Calculated properties

| formula | case | functional | remark | thermodynamic charge-state transition energy (-1/-2) measured from the valence band top of amorphous In2O3 [eV] | trap depth below the conduction band of amorphous In2O3, -1/-2 transition [eV] | thermodynamic charge-state transition energy (-1/-2) measured from the valence band top of amorphous HfO2 [eV] | trap depth below the conduction band of amorphous HfO2, -1/-2 transition [eV] |
|---|---|---|---|---|---|---|---|
| interstitial O near the interface of amorphous HfO2 on amorphous In2O3 | 1.1 Å into the amorphous In2O3 from interface 2, bonded to 2 In + 1 O at charge +2, bonded to 1 Hf + 3 In at charge -2 | DFT-HSE06 | one site in one model; a metastable level; the glass itself may hold the carrier; includes a wider rearrangement of the stack; the defect moves or rebonds away from this site; not converged with the cell's size; this method missed its lab check | 1.38 | 0.66 | 1.40 | 4.16 |